Computed values

Task: estimate the rev-vdW-DF2 result for ordered Sn0.5Si0.5C3 (space group Amm2, #38) (uniaxially strained by -2% along [010]) (remark: doubtful: the cells may differ in a second way, such as a distortion that only some of them made, so their differences needn't come from the stated change).
Answer: refractive index at 193 nm 1.220 and extinction coefficient at 193 nm 1.024